Task: estimate the PBEsol at r2SCAN's lattice result for F on C's site next to N on C's site in 4H-SiC (space group P63mc) (4H polytype, charge -1, C1 symmetry, atom: the defect's N, with 3 Si as neighbours).
Answer: largest wavenumber from the one-atom partial Hessian (rest of the lattice frozen) 806 1/cm